{"compound": "BaLa2Ru", "space_group": "R3m, rhombohedral", "method": "LDA", "atomic volume [Å³/atom]": 34.6}